crystal; space group; case; theory; remark; result
hexagonal Nb3Ta2HfN6; P-6m2; neutral C_{i}, calculated in a cell of 48 atoms; PBEsol; -; DOS within ~0.4 eV of EF 0.237 states/eV per atom
rhombohedral cadmium cyanamide (CdCN2); R-3m; B_{C}, sublattice concentration 1/16; PET-OMat-S (machine-learned potential); -; substitution energy -0.03 eV
In6NPAs4; Pm; Se substituting for As (site 2 of 4), 1 in 8; HSE06; -; substitution energy -0.37 eV
Ba2LaRuO6; P-1; As substituting for O (site 3 of 3), 1 in 18; PBEsol; not the ground state; "calculated maximum gap around the Fermi energy 0.812 eV; calculated occupied-unoccupied gap 0.000 eV"
RuCuO4; -; (010) film, about 9 Å thick ({100} on the underlying tetragonal axes), with N for the outermost O; HSE06; -; calculated energy gap 0.00 eV
monoclinic Ge5S2Se2Te; Cm; -; HISS+SOC; -; "calculated Eg (direct) 0.533 eV; hole effective mass (harmonic mean over directions) 0.087 m₀"
CsCl-type AlPd; -; Ga_{Al}, sublattice concentration 1/16; PBEsol; -; DOS within ~0.4 eV of EF 0.338 states/eV per atom
SnSi6CGe6; P1; neutral Si vacancy (site 3 of 6), 28-atom cell; HSE06; -; DOS within ~0.4 eV of EF 0.147 states/eV per atom
NpAs; Fm-3m; (001) surface, 11.4 Å film; LDA; -; calculated energy gap 0.00 eV
cubic strontium iron niobate (Sr2FeNbO6); Fm-3m; -; r2SCAN; not the ground state; cell parameter a 7.953 Å
tetragonal Au2PtMg3(110); P4/mmm; film 6.7 angstroms in thickness; r2SCAN; -; calculated energy gap 0.00 eV
MgZnTe2; Pmn21; -; vdW-DF3-opt1; doubtful: it includes the strain energy of another functional's geometry; heat of formation -0.62 eV atom⁻¹
monoclinic SnMn2Sr2O8(110); C2/m; film 5.2 angstroms in thickness; HSE06; -; specific surface energy 0.82 J/m2
hexagonal Zn5Sr; P6/mmm; K_{Sr}, sublattice concentration 1/6; r²SCAN+D3(BJ); -; DOS within ~0.4 eV of EF 0.358 states/eV per atom
cubic PdTlF3; Pm-3m; neutral V_{Tl}, calculated in a cell of 40 atoms; PBEsol; -; DOS within ~0.4 eV of EF 0.270 states/eV per atom
SnGeS2Se2; Cm; sheet, 1 layer; rev-vdW-DF2; doubtful; electron affinity (EA) 5.61 eV